Simulation summary

Formula; Symmetry; Case; Method; Remark; Ionization potential [eV]
orthorhombic Ba1 Mg2 O3; Cmc2_1, orthorhombic; (010) slab; r2SCAN; -; 4.3
hexagonal Ga1 Lu1 O3; P6_3/mmc, hexagonal; (10-10) slab; r2SCAN; -; 5.9
monoclinic Ca5 N6 Ti2; C2/c, monoclinic; (11-1) slab; r2SCAN; -; 3.0
tetragonal Ca1 O5 Sr4; I4/m, tetragonal; (001) slab; r2SCAN; -; 3.8
MgCdSn2P4; I-4; (100) surface; r2SCAN; -; 5.2
orthorhombic O3 Sn1 Zr1; Amm2, orthorhombic; (100) slab; r²SCAN+rVV10; -; 6.0
Ag2MgSiSe4; I-42m; (001) surface; r2SCAN; -; 5.1
monoclinic Cs1 F7 Sb2; C2/c, monoclinic; (11-1) slab; r2SCAN; -; 7.1
orthorhombic Nb1 O5 Ta1; Pnma, orthorhombic; (201) slab; r2SCAN; -; 7.4
orthorhombic Mg3 O8 V2; Cmce, orthorhombic; (130) slab; r²SCAN+rVV10; -; 7.7
BaAl2Te2Se2; Cccm; (011) surface; r2SCAN; -; 5.9
Tb2NiMnO6; P21/c; (111) surface; r²SCAN+U; 4f levels left out; 6.1
Pd2P2O7; C2/c; (001) surface; r2SCAN; -; 7.0
KAlTe2; I4/mcm; (110) surface; r2SCAN; -; 3.4
monoclinic O9 S2 Zn3; C2/c, monoclinic; (310) slab; r²SCAN+rVV10; -; 7.8
tetragonal In2 Se2 Te1; I4_1md, tetragonal; (100) slab; r²SCAN+rVV10; -; 5.4
La4Ga2O9; P21/c; (011) surface; r2SCAN; -; 4.9
orthorhombic Br3 Sm1; Cmcm, orthorhombic; (010) slab; r²SCAN+rVV10; 4f levels left out; 7.1
CaPo; Fm-3m; (100) surface; r2SCAN; -; 4.7
tetragonal Ag1 B1 O4 Zn2; I-42m, tetragonal; (102) slab; r²SCAN+rVV10; -; 5.9
rhombohedral Pb3 S4 Sr1; R-3m, rhombohedral; (01-18) slab; r²SCAN+rVV10; -; 4.5
sulvanite-type Cu3VTe4; -; (100) slab; r2SCAN; -; 4.4
CdIn4Sb4Se; R3m; (11-20) surface; r2SCAN; -; 4.9
InPF6; R-3m; (01-12) surface; r2SCAN; -; 7.9